DFT results

r2SCAN+rVV10 gives the band of the Si-O stretch of OH bonded to Si (mixed with the bend of OH bonded to Si; motion of the slab's own bonds; the lower in wavenumber of 2 such; one mode per cell) at the reacting site before the step O-H* + (O)2MoCl3* → (O)3MoCl2* + HCl (earlier: MoCl5 binds at O-H and loses Cl as HCl, then the grafted group loses Cl as HCl to another O-H) on amorphous SiO2 slab bearing 4.1 OH per square nanometer of surface (slab model with a cell area of 1.5 nm²) (remark: not checked against measurements; one small patch, and a learned potential made the glass; noisy force constants) an infrared intensity (per cell, field normal to the surface) of 3.5 km/mol.